DFT results

| Crystal | Symmetry | System | Method | Elastic strain energy [meV per atom] | Mean in-plane normal stress in the tension-positive convention [GPa] |
|---|---|---|---|---|---|
| Be4SO3 | Amm2 | +1% biaxial strain in the (001) plane | r2SCAN | 1.880 | 3.326 |
| trigonal Sn3Ge8Pb | P3m1, No. 156 | -2.25% biaxial strain in (11-20), no Poisson relaxation | PBEsol | 10.85 | -3.087 |